Simulation summary

1. AlNi (Pm3̄m), solute Ga atoms, chemical-potential range limited by precipitation of the pure elements or by vacancies forming spontaneously, without other compounds as competing phases: PBEsol on r²SCAN geometries (remark: the same calculation in r2SCAN missed its lab check; this route is in doubt) activation energy for Ni-vacancy-mediated diffusion at equilibrium under Ni-rich conditions, referenced to the most stable site 6.36 eV, Q (V_Al mechanism, equilibrium, Ni-rich, from the most stable site) 2.78 eV, Q (V_Ni mechanism, equilibrium, Al-rich, from the most stable site) 3.01 eV, activation energy for Al-vacancy-mediated diffusion at equilibrium under Al-rich conditions, referenced to the most stable site 3.89 eV